Simulation summary

When wurtzite AlN with Zn on 12.5% of the cation sites and Si on 12.5% of the cation sites (stress-free, one quasi-random Al36Zn6Si6N48 cell, lowest unconstrained path found for polarization reversal in 48 formula units) is calculated with r²SCAN+rVV10 (remark: not checked against measurements), the polarization switching barrier is 84.3 meV per formula unit.
When Pca2₁ Hf₀.₅Zr₀.₅O₂ with Gd on 12.5% and Nb on 12.5% of the cation sites (stress-free, one quasi-random Hf12Zr12Gd4Nb4O64 cell, lowest unconstrained path found for polarization reversal in 32 formula units) is calculated with DFT (PBEsol) (remark: not checked against measurements), the polarization switching barrier is 16.5 meV per formula unit.
When magnesium- and titanium-codoped wurtzite GaN, with 4.17% and 4.17% of cation sites occupied, respectively (stress-free, one quasi-random Ga44Mg2Ti2N48 cell, uniform polarization reversal through the layered hexagonal structure) is calculated with DFT (r2SCAN) (remark: not checked against measurements), the polarization switching barrier is 431.0 meV per formula unit, the relative energy of the reversed state (initial state = 0, dopants not redistributed) is 0.7 meV per formula unit and the Ps along c (ΔP/2) is 132.1 μC/cm2.
We ran r²SCAN+rVV10 on erbium-doped wurtzite AlN (25% of cation sites) (stress-free, one quasi-random Al36Er12N48 cell, uniform polarization reversal through the layered hexagonal structure) (remark: not checked against measurements) and found that its polarization switching barrier is 225.9 meV per formula unit, its relative energy of the reversed state (initial state = 0, dopants not redistributed) is 9.6 meV per formula unit and its Ps along c (ΔP/2) is 113.7 μC/cm2.
We ran r²SCAN+rVV10 on gadolinium-doped wurtzite AlN (8.33% of cation sites) (stress-free, one quasi-random Al44Gd4N48 cell, uniform polarization reversal through the layered hexagonal structure) (remark: not checked against measurements) and found that its polarization switching barrier is 234.5 meV per formula unit and its relative energy of the reversed state (initial state = 0, dopants not redistributed) is 0.8 meV per formula unit.
We ran DFT (PBEsol) on polar o-Hf₀.₅Zr₀.₅O₂ with 18.8% of the cations replaced by Sb and 4.69% of the O sites left vacant as compensation (stress-free, one quasi-random Hf13Zr13Sb6O61 cell, uniform polarization reversal with oxygen crossing the cation planes, through Pbcm) (remark: not checked against measurements) and found that its polarization switching barrier is 163.3 meV per formula unit, its relative energy of the reversed state (initial state = 0, dopants not redistributed) is 54.2 meV per formula unit and its Ps along c (ΔP/2) is 72.6 μC/cm2.
When polar o-Hf₀.₅Zr₀.₅O₂ with 6.25% of the cations replaced by Al and 1.56% of the O sites left vacant as compensation ((111) film at 0% biaxial strain, one quasi-random Hf15Zr15Al2O63 cell, uniform polarization reversal with oxygen crossing the cation planes, through Pbcm) is calculated with DFT (r2SCAN) (remark: not checked against measurements), the polarization switching barrier is 157.6 meV per formula unit, the relative energy of the reversed state (initial state = 0, dopants not redistributed) is 12.2 meV per formula unit and the Ps along c (ΔP/2) is 74.3 μC/cm2.
When ZrO₂ in space group Pca2₁ (No. 29) ((111) film at -1% biaxial strain, lowest unconstrained path found for polarization reversal in 32 formula units) is calculated with DFT (PBEsol) (remark: not checked against measurements), the polarization switching barrier is 33.9 meV per formula unit.